Calculated properties

crystal; space group; system; lab value; theory; remark; result
NbAlO4; I41md; applied [001]–[100] shear of +2.25%; -; HSE06+BSE; -; "binding energy E_b of the lowest-energy direct exciton 0.619 eV; n_BSE(589 nm) 2.275"
CaO; -; +1.6% uniaxial strain parallel to [110]; unstrained CaO (Fm-3m): refractive index 1.83 (at 589.3 nm, 293 K); HSE06+BSE; -; "binding energy E_b of the lowest-energy direct exciton 0.476 eV; E_opt (first bright exciton) 5.146 eV; n_BSE(589 nm) 2.018"
orthorhombic tridymite (SiO2); C2221; +1% biaxial strain in (001), no Poisson relaxation; "unstrained SiO2 (phase not stated): refractive index 1.55 (average index); unstrained SiO2 (α-quartz, P3121): exciton binding energy 0.6 eV (single crystal, approximate, absorption edge minus first exciton peak)"; HSE06+BSE; -; "binding energy E_b of the lowest-energy direct exciton 1.377 eV; n_BSE(589 nm) 1.533"
SrGeP2O8; C2/m; -; -; HSE06+BSE; -; "binding energy E_b of the lowest-energy direct exciton 1.266 eV; n_BSE(589 nm) 1.741"
polar orthorhombic HfO2; Pca21; applied [100]–[010] shear of +1.2%; unstrained HfO2 (phase not stated): refractive index 2.08 (at 600 nm, 298 K); HSE06+BSE; -; "binding energy E_b of the lowest-energy direct exciton 0.583 eV; E_opt (first bright exciton) 5.673 eV; n_BSE(589 nm) 2.254"
Hf2CN4; P-3m1; -; -; HSE06+BSE; -; "binding energy E_b of the lowest-energy direct exciton 0.347 eV; n_BSE(589 nm) 2.549"
CaOF; C2/m; -; -; HSE06+BSE; -; binding energy E_b of the lowest-energy direct exciton 3.695 eV
AsCl2Br; P1; pressurized to 2 GPa; -; HSE06+BSE; -; "binding energy E_b of the lowest-energy direct exciton 0.560 eV; E_opt (first bright exciton) 2.553 eV"
fluorite-type BaCl2; -; -; BaCl2 (monoclinic): refractive index 1.736 (at 589 nm); HSE06+BSE; -; "binding energy E_b of the lowest-energy direct exciton 0.963 eV; n_BSE(589 nm) 1.888"
AlAgSe2O8; C2/m; -; -; HSE06+BSE; -; "binding energy E_b of the lowest-energy direct exciton 1.015 eV; n_BSE(589 nm) 1.834"
Ti2SnO6; P-31m; -; -; HSE06+BSE; -; "binding energy E_b of the lowest-energy direct exciton 0.458 eV; n_BSE(589 nm) 2.460"
AlAsO4; F-43m; -; AlAsO4 (trigonal, P3121): refractive index 1.596 (at 589.6 nm); G0W0+BSE; -; "binding energy E_b of the lowest-energy direct exciton 1.994 eV; n_BSE(589 nm) 1.438"
AgYF4; P4/mmm; -; -; HSE06+BSE; -; "binding energy E_b of the lowest-energy direct exciton 2.126 eV; 589 nm reflectivity 5.871 %; optical constant n at 589 nm 1.640"
NbLaCaBaO6; I-4; -; -; HSE06+BSE; doubtful; "binding energy E_b of the lowest-energy direct exciton 0.856 eV; E_opt (first bright exciton) 4.474 eV; n_BSE(589 nm) 2.230"
tetragonal KN3; I4/mcm; -; -; HSE06+BSE; -; binding energy E_b of the lowest-energy direct exciton 3.119 eV
ZrLi2O3; Cmmm; -; -; HSE06+BSE; -; "binding energy E_b of the lowest-energy direct exciton 0.889 eV; E_opt (first bright exciton) 4.874 eV; n_BSE(589 nm) 2.013"